Calculated properties

Calculations on interstitial N next to interstitial N in wurtzite GaN (space group P63mc) (charge +1, C1 symmetry, local vibrational mode: the 5th highest of 7, in a phonon gap) with r2SCAN yield an E$_{kin}$(atom)/E$_{kin}$(mode) for the other of the two N atoms in the defect of 0.03.